Simulation summary

At the transition-state theory on ωB97M-V//r²SCAN+rVV10 level, the reaction O-H* + Ru(EtCp)2 → O-Ru(EtCp)* + EtCpH (Ru(EtCp)2 = bis(ethylcyclopentadienyl)ruthenium) on amorphous HfO2 with 6.7 OH per nm² (1.19 nm² cell, gas at 10 Pa) (remark: not checked against measurements; one patch of a glass that a learned potential made) shows an Ea,des of the gaseous product at 250 °C (Arrhenius) of 1.03 eV and a log10 of the rate coefficient for desorption of the gaseous product in s⁻¹ at 250 °C of 8.8.
At the r²SCAN+rVV10 level, the reaction C3H7ClSi* → C3H7* + ClSi* at a full inhibitor layer of trichloro(propyl)silane (bound by Si(nPr)Cl3 → SiC3H7Cl* + 2 Cl*; 1.3 per nm²) on clean Ru(0001) (supercell area of 1.57 nm²) (remark: this method missed its lab check on layers' densities and losses; a higher saddle may lie on the way; an unconfirmed saddle) shows a barrier height of 0.76 eV.
At the HSE06 on r²SCAN geometries level, a Ga atom (bonded to 4 O; 3.27 Å from the defect) at an O vacancy holding one H (charge +1; as H on metal; the missing O was bonded to 3 In and 1 Ga; nearest metals In at 2.1 Å, In at 2.2 Å, Ga at 2.3 Å, In at 2.3 Å and Ga at 3.3 Å) in amorphous InGaZnO4 (remark: such values missed their lab check; a learned potential made the glass; the sign means little, as η is near 1) shows a ⁷¹Ga quadrupole coupling C_Q (eQV_zz/h) of -14.0 MHz.
At the PBEsol on HSE06 geometries level, the point defect Sb_{Hf} in monoclinic ordered Hf₀.₅Zr₀.₅O₂ in Pc (polar orthorhombic phase, Hf and Zr in alternate (001) planes, charge -2, spin 1/2, about C1 symmetry, nucleus: Zr with 7 O at 2.08 to 2.29 Å, 3.33 Å from the atom with the most spin) (remark: hardly checked against measurements for such a metal; this charge is never the stable one; a lower, rearranged state exists; much of the isotropic part may be the PAW potential's error; the isotropic part is numerically unsure by about 3 MHz; the orbital term is left out, and may be large; the isotropic part lacks core polarization) shows an isotropic hyperfine parameter a for zirconium-91 of 31.1 MHz.
At the r2SCAN level, a Hᵢ-Hᵢ pair in 4H-silicon carbide in P6₃mc (4H polytype, charge 0, C3v symmetry, local vibrational mode: the 2nd highest of 3, mainly a rattling of the whole H2 molecule, 2-fold degenerate) shows a fraction of the mode's kinetic energy on the other of the two defect H atoms of 0.82 and a mode kinetic energy fraction on one of the two defect H atoms of 0.12.
According to transition-state theory on CCSD(T)//PBE0-D3(BJ), the gas-phase reaction AsCl3 + HF → AsFCl2 + HCl (remark: not checked against measurements; the barrier from the reactants' complex may be much higher) has a base-10 logarithm of the per-molecule reaction rate in s⁻¹ at 200 °C and p(co-reactant) = 100 Pa of -9.5, a base-10 logarithm of the per-molecule reaction rate in s⁻¹ at 300 °C and p(co-reactant) = 100 Pa of -7.3 and a base-10 logarithm of the per-molecule reaction rate in s⁻¹ at 400 °C and p(co-reactant) = 100 Pa of -5.7.
According to harmonic transition-state theory on RPBE//rev-vdW-DF2, the decomposition of adsorbed cyclo[CH(SiH)CHCHCHCH] to surface-bound cyclopentadienyl and SiH on the silicon-terminated (021) face of C49-TiSi₂ (lattice constants a < c < b) has a log10(kf/s⁻¹) at 200 °C of 9.0, a log10(kf/s⁻¹) at 300 °C of 9.9, a log10(kf/s⁻¹) at 400 °C of 10.6 and a log10 of the reverse rate constant in s⁻¹ at 300 °C, per site at unit coverages of 8.6.
At the scalar-relativistic LDA level, an isolated pair of neutral Tc and In atoms (lowest electronic state found, relative to the separate atoms) (remark: not checked against measurements) shows a two-body interaction energy at 1.4 Å separation of 40.91 eV, a two-body interaction energy at 1.5 Å separation of 26.67 eV, a two-body interaction energy at 1.6 Å separation of 16.74 eV, a two-body interaction energy at 1.8 Å separation of 5.442 eV, a two-body interaction energy at 2 Å separation of 0.202 eV and a two-body interaction energy at 2.2 Å separation of -1.890 eV.
According to RPBE on r²SCAN+rVV10 geometries, a shorted MIM structure with iridium-terminated IrAl(001) plates and a (001)-oriented P4mm PbTiO₃ insulator (16 cation planes thick, ending in TiO2 below and PbO above, CsCl-type IrAl strained to fit the film, abrupt single-domain model, at the top electrode) (remark: the same calculation in r2SCAN+rVV10 missed its lab check; the electrode is strained by up to 8.3%; carriers spilled into the film in r2SCAN+rVV10, so barriers and fields reflect a pinned band edge, not the interface; includes any change in the interface's bonding) has a change in electron barrier height on polarisation reversal (pointing away from the electrode minus towards it) of -0.05 eV.
At the r²SCAN+rVV10 level, the etch step *OH + *OH → *O + H2O(g) (H2O forming from OH and a neighbouring OH; once the site has reacted with 2 HF) on clean MgO(100) surface (in-plane cell area of 1.41 nm²) (remark: the saddle covers only a later part of the step; so low a frequency is only rough) shows a transition-state imaginary frequency ν‡ (lower limit) of 107 1/cm.
At the r²SCAN+rVV10 level, the band of the scissor of NH2 bonded to two Si (one mode per cell) at the reacting site after the step N-H* + MoCl5 → N-MoCl4* + HCl on β-Si3N4(0001) with 6.0 NH2 and 6.0 NH per nm² (1.5 nm² cell) (remark: such values missed their lab check in r2SCAN+rVV10; the product may have lower forms) shows a harm. freq. of 1588 1/cm and a harmonic freq. (deuterated, H → D) of 1155 1/cm.
According to LAK on r²SCAN geometries, a Zn atom (neighbours O at 2.00, 2.01, 2.01 and 2.08 Å; H at 2.13 Å; nearest metal Zn at 2.91 Å; 2.13 Å from the defect) at interstitial H (charge 0; as H on metal; nearest metals Zn at 1.7 Å, Zn at 2.1 Å, Zn at 2.5 Å, Zn at 2.8 Å and Zn at 3.1 Å) in amorphous In-Zn-O with In:Zn = 1:3 (remark: a learned potential made the glass; the structure isn't a minimum in HSE06; this form is never the stable one in HSE06) has a s-like net spin within the atom's PAW radius of -0.004 electrons, an on-site p spin magnetisation within the PAW radius of -0.001 electrons and a nd↑ − nd↓ in the atom's PAW sphere of 0.021 electrons.